Simulation summary

4-atom copper nucleus on the clean TiN(100) surface, minimum-energy piled-up or vertical arrangement | r2SCAN+rVV10 | smallest Cu-Cu separation within the cluster: 2.27 angstrom | distance to the nearest surface N atom: 1.89 angstrom | total Bader charge of the cluster: -0.19 e | Hirshfeld-partitioned net spin moment on the supported cluster: 0.0 μB | energy to detach the cluster from the support with its shape held frozen (positive if bound): 5.01 eV
gas-phase dissociative electron attachment e⁻ + YHEt2 → YEt2⁻ (rearranged) + H | ωB97M-V//ωB97X-D3(BJ) (remark: not checked against measurements) | thermochemical threshold at 0 K: 2.42 eV